Simulation summary

1. NiPd9Cu2 in #123: r2SCAN absolute value of eQV_zz/h at the copper nucleus 1.00 MHz, highest nuclear quadrupole resonance frequency of copper 0.500 MHz